Calculated properties

When C16H10O10Zn2 in P-1, no. 2 is calculated with HSE06 hybrid DFT, the computed band gap energy E_g of the free-standing monolayer is 3.45 eV.
We ran r2SCAN meta-GGA on the (F_O + F_O) complex in sinoite (disilicon dinitride oxide) and found that its metastable (+2/+1) CTL above the VBM is 3.25 eV, its metastable (+1/0) CTL above the VBM is 1.92 eV, its metastable (0/−1) CTL above the VBM is 4.19 eV and its metastable (−1/−2) CTL above the VBM is 3.32 eV.